First-principles data

PdCuZnAl(1 1 0) (F-43m, cubic), d$_{slab}$ = 8.4 Å; BEEF-vdW (remark: doubtful: the k-mesh, or the interpolation on it, may be too coarse); work function Φ 4.86 eV
BiSbSSe$_2$ (Cm, monoclinic); rev-vdW-DF2; m$_e$* 0.20 m_e